r2SCAN-D4//ωB97X-D3(BJ) (ωB97X-V for some structures) gives the metathesis reaction WHBr$_4$ + SiH$_4$ → WH$_2$Br$_3$ + SiH$_3$Br in the gas phase (remark: not checked against measurements; strong spin-orbit coupling is left out) an activation enthalpy at 298 K (from separated reactants, doublet path) of 48.3 kJ/mol.